DFT results

Crystal  Symmetry  Theory  Result
B1 Cs1 K2 P2  #15  r²SCAN+rVV10  mean Cs Bader volume 39.5 Å3; mean K Bader volume 23.5 Å3; mean B Bader volume 20.1 Å3; mean P Bader volume 40.0 Å3
Au2 Cu1 Pd2  #12  DFT (r2SCAN)  mean Pd Bader volume 15.4 Å3; mean Cu Bader volume 11.3 Å3; mean Au Bader volume 17.3 Å3
Au1 Br2 Cl1 Cs1  #139  r²SCAN+rVV10  mean Cs Bader volume 39.0 Å3; mean Au Bader volume 20.9 Å3; mean Br Bader volume 34.2 Å3; mean Cl Bader volume 31.1 Å3
Cs2 F6 Na1 Ti1  #12  r²SCAN+U  mean Cs Bader volume 33.1 Å3; mean Na Bader volume 8.0 Å3; mean Ti Bader volume 7.9 Å3; mean F Bader volume 15.5 Å3
Ga1 La2 Pt3  #69  DFT (r2SCAN)  mean La Bader volume 21.0 Å3; mean Pt Bader volume 25.9 Å3; mean Ga Bader volume 16.9 Å3
Au2 Cu1 Pt3  #164  DFT (r2SCAN)  mean Pt Bader volume 16.6 Å3; mean Cu Bader volume 10.8 Å3; mean Au Bader volume 16.0 Å3
Si2 Y3  #71  DFT (r2SCAN)  mean Y Bader volume 19.4 Å3; mean Si Bader volume 30.9 Å3
YMgPt4Si2  Amm2  DFT (r2SCAN)  mean Y Bader volume 13.3 Å3; mean Mg Bader volume 5.8 Å3; mean Pt Bader volume 22.8 Å3; mean Si Bader volume 11.1 Å3
As3 Ca1 Ni4  #123  DFT (r2SCAN)  mean Ca Bader volume 12.9 Å3; mean Ni Bader volume 12.7 Å3; mean As Bader volume 19.1 Å3
C1 P1 Ti3  #63  DFT (r2SCAN)  mean Ti Bader volume 10.3 Å3; mean C Bader volume 13.3 Å3; mean P Bader volume 21.1 Å3
N2 Pt1 Sr2  #139  DFT (r2SCAN)  mean Sr Bader volume 17.7 Å3; mean Pt Bader volume 26.1 Å3; mean N Bader volume 16.9 Å3
C14H15FN4O4  P-1  r²SCAN+rVV10  mean C Bader volume 8.0 Å3; mean H Bader volume 5.4 Å3; mean O Bader volume 16.9 Å3; mean N Bader volume 13.9 Å3; mean F Bader volume 14.6 Å3
Al1 Sc1 Se3  #62  r²SCAN+rVV10  mean Sc Bader volume 10.7 Å3; mean Al Bader volume 6.2 Å3; mean Se Bader volume 36.9 Å3
Fe(CO3)(SO4)  P-1  r²SCAN+U+rVV10  mean Fe Bader volume 7.6 Å3; mean C Bader volume 3.3 Å3; mean S Bader volume 3.4 Å3; mean O Bader volume 15.6 Å3
pyrite-type palladium disulfide  -  DFT (r2SCAN)  mean Pd Bader volume 16.0 Å3; mean S Bader volume 18.0 Å3
C6H5Cu2N5  #14  r²SCAN+rVV10  mean Cu Bader volume 12.8 Å3; mean C Bader volume 9.9 Å3; mean N Bader volume 16.7 Å3; mean H Bader volume 5.1 Å3
C6H18Mn2O16  P-1  r²SCAN+U+rVV10  mean Mn Bader volume 10.2 Å3; mean H Bader volume 2.0 Å3; mean C Bader volume 5.3 Å3; mean O Bader volume 16.7 Å3
As1 Co2 Mn1  #225  DFT (r2SCAN)  mean Mn Bader volume 10.0 Å3; mean Co Bader volume 11.1 Å3; mean As Bader volume 15.1 Å3
F6 Sn1 Ti1  #13  r²SCAN+rVV10  mean Ti Bader volume 6.5 Å3; mean Sn Bader volume 25.5 Å3; mean F Bader volume 15.2 Å3
Be17 Zr2  #166  DFT (r2SCAN)  mean Zr Bader volume 14.1 Å3; mean Be Bader volume 5.1 Å3
Ag1 Hf2 Mo1  #123  DFT (r2SCAN)  mean Hf Bader volume 15.6 Å3; mean Mo Bader volume 21.8 Å3; mean Ag Bader volume 22.9 Å3
La3 Pt1 Se2  #71  r²SCAN+rVV10  mean La Bader volume 22.8 Å3; mean Pt Bader volume 35.4 Å3; mean Se Bader volume 33.2 Å3
β1-NiZn  -  DFT (r2SCAN)  mean Ni Bader volume 12.0 Å3; mean Zn Bader volume 11.1 Å3
Ca2Co4Ge3P  P4mm  DFT (r2SCAN)  mean Ca Bader volume 12.8 Å3; mean Co Bader volume 13.5 Å3; mean Ge Bader volume 19.0 Å3; mean P Bader volume 18.6 Å3